First-principles data

r²SCAN gives SrYNi2As2 [P-3m1] a mean imaginary part of the interband dielectric function from 800 to 2500 nm of 20.
r²SCAN gives CuZn2IrO6 [P21/c] a G of 61.3 GPa, a Young's modulus of 162 GPa, a Poisson's coefficient ν of 0.32, a ρ of 7.66 g/cc, a B of 138 GPa and an elastic anisotropy index Aᵁ of 1.1.